Calculated properties

Q: What does r²SCAN give for Hf2TiAlC4 (space group Pmmm)?
A: The formation energy per atom is -0.60 eV per atom.

Task: estimate the HISS result for Ti2Cr (space group Cmcm).
Answer: lowest q = 0 optical phonon frequency ν$_{opt}$ (minus sign if imaginary) 58.52 cm-1

Task: estimate the TASK result for Al2 In4 P1 Sb5 (space group P3m1).
Answer: calculated minimum direct energy gap 0.400 eV

Task: estimate the AM05 result for Al1 Ge1 Pt1 (space group F$\bar{4}$3m) (remark: doubtful).
Answer: density of states N(E) averaged over approximately E$_F$ ± 0.4 eV 0.379 states/eV per atom

Q: What does optPBE-vdW give for Sn1 Te8 V4 (space group F$\bar{4}$3m)?
A: The density of states N(E) averaged over approximately E$_F$ ± 0.4 eV is 0.668 states/eV per atom, the spin polarisation of the electronic states near the Fermi level is -16.98 % and the maximum site-projected spin moment is 1.151 Bohr magnetons.

Q: What does PET-OMAD-S (machine-learned potential) give for Hf1 O3 Sn1 (space group P2$_1$/m) (remark: without LO-TO splitting)?
A: The highest-frequency Γ mode without LO–TO splitting is 657 cm-1.

Task: estimate the HSE12s result for Bi2 Cd1 Eu2 (space group Cmc2$_1$) (remark: doubtful: it relaxed to a cell whose proportions differ from the given one's by over 8%).
Answer: average volume per atom 35.2 Å3/atom

Q: What does HSE06 give for As1 Ga4 In2 N1 P4 (space group P1) (under biaxial strain of +1% in the (100) plane)?
A: The calculated minimum direct energy gap is 0.949 eV, the strain energy E$_s$ is 2.023 meV per atom and the ⟨σ$_∥$⟩ (tension positive) is 1.562 GPa.

Q: What does r²SCAN give for Cu1 Ni1 O2 (space group C2/m) (under biaxial strain of +0.5% in the (001) plane) (remark: doubtful)?
A: The magnetization M is 0.25 μB/atom.

Q: What does r2SCAN+SOC give for As2 Au1 Ge1 (space group C2/m) (at 20 GPa) (remark: doubtful)?
A: The average Fermi velocity is 10.00 10⁵ m/s.

Q: What does r²SCAN give for In2NP (space group P3m1) (at 0.5 GPa)?
A: The a-axis length is 3.838 Å, the c is 19.02 Å, the theoretical density is 5.639 g/cm^3, the mean NN distance is 2.284 Å, the shortest center-to-vertex distance in the N coordination polyhedron is 2.153 Å and the first-shell N bond distance (max.) is 2.288 Å.

Task: estimate the GGA-PBEsol result for Pt5 W1 (space group P$\bar{6}$2m).
Answer: bulk modulus 307 GPa

Q: What does GW (G₀W₀@r2SCAN) give for SnPb3F4Br4 (space group Cm) (+1.6% uniaxial strain along [010], other dimensions held)?
A: The calculated band-gap energy is 3.76 eV.

Q: What does r²SCAN give for Lu1 Nb1 O4 (space group Cmc2$_1$)?
A: The average volume per atom is 13.0 Å3/atom.

Task: estimate the PET-OMAD-S+D3(BJ) (machine-learned potential) result for ordered ZnSe$_{0.8}$Te$_{0.2}$ (space group I$\bar{4}$m2) (under biaxial strain of -2% in the (100) plane).
Answer: strain energy E$_s$ 6.568 meV per atom and ⟨σ$_∥$⟩ (tension positive) -2.337 GPa

Q: What does HSE06 give for N1 Sc1 Zr2 (space group Cmmm)?
A: The calculated band-gap energy is 0.00 eV.

Q: What does r²SCAN give for As3 Ba1 (space group C2/m) (under biaxial strain of +0.8% in the (001) plane) (remark: without LO-TO splitting)?
A: The highest-frequency Γ mode without LO–TO splitting is 249 cm-1.

Task: estimate the GGA-PBEsol result for Cu1 In3 P2 Se2 (space group P$\bar{4}$m2).
Answer: formation energy per atom -0.30 eV per atom

Q: What does PET-OMAD-S (machine-learned potential) give for TiAgZnGa (space group P4mm) (remark: without LO-TO splitting)?
A: The highest-frequency Γ mode without LO–TO splitting is 230 cm-1.

Q: What does r2SCAN+SOC give for Ti2CN (space group Pmma)?
A: The average volume per atom is 9.8 Å3/atom.

Q: What does GGA-PBEsol give for BaSrZnGe (space group Amm2)?
A: The formation energy per atom is -0.40 eV per atom.

Q: What does MACE-MPA-0 (machine-learned potential) give for MgHg4STe4 (space group I-4m2)?
A: The C$_{44}$ is 18.92 GPa, the ν$_H$ is 0.332, the polycrystalline P-wave velocity is 2.914 km/s, the polycrystalline shear wave velocity is 1.460 km/s and the Debye temperature from elastic constants is 149.8 K.

Task: estimate the r²SCAN result for Nb1 Ru3 Ti2 (space group P4/mmm) (cell parameters taken from ZrTi$_2$Ru$_3$).
Answer: lowest q = 0 optical phonon frequency ν$_{opt}$ (minus sign if imaginary) 100.3 cm-1

Q: What does LAK give for Cu1 Ir2 Y2 (space group Immm) (cell parameters taken from Y$_2$Ir$_2$Ag)?
A: The density of states N(E) averaged over approximately E$_F$ ± 0.2 eV is 0.494 states/eV per atom.